| Crystal | System | Method | Remark | Result |
|---|---|---|---|---|
| oxidative attack of H2SO5 on the Si–Si bond of Si(SiH3)(OH)2–SiH3 (a cluster representing silicon) in water | concerted oxidation pathway, 3 extra explicit waters, 1 mol L⁻¹ pre-associated etchant | PBE0-D3(BJ)/SMD//B3LYP-D4 | this method missed its lab check; the change with temperature is unreliable; B3LYP-D4 and ωB97M-V disagree, so the saddle may be misplaced | base-10 logarithm of the per-bond Eyring rate in s⁻¹ at 80 °C and a pre-associated etchant concentration of 1 mol L⁻¹ -3.1; base-10 logarithm of the per-bond Eyring rate in s⁻¹ at 130 °C and a pre-associated etchant concentration of 1 mol L⁻¹ -2.3 |
| As–Xe pair (neutral atoms, isolated) | lowest state found, classical two-body scattering using the repulsive portion of V(R), COM collision energy | scalar-relativistic r2SCAN | not checked against measurements | momentum transfer cross-section σ_mt at a collision energy of 100 eV 5.24 Å²; momentum transfer cross-section σ_mt at a collision energy of 300 eV 3.19 Å²; momentum transfer cross-section σ_mt at a collision energy of 1000 eV 1.75 Å²; momentum transfer cross-section σ_mt at a collision energy of 3000 eV 0.911 Å² |